We ran DD-PBE0 + transition-state theory with r²SCAN prefactors on interstitial H in amorphous InGaZnO4 of low density (5.24 g/cm³) (168-atom sample no. 8) (remark: a learned potential made the glass; the activation energy is too high, to judge by measurements) and found that its defect diffusivity at 100 °C in charge state +1, as log10(D in cm²/s) is -22.7, its defect diffusivity at 200 °C in charge state +1, as log10(D in cm²/s) is -18.4, its defect diffusivity at 300 °C in charge state +1, as log10(D in cm²/s) is -15.5 and its defect diffusivity at 400 °C in charge state +1, as log10(D in cm²/s) is -13.5.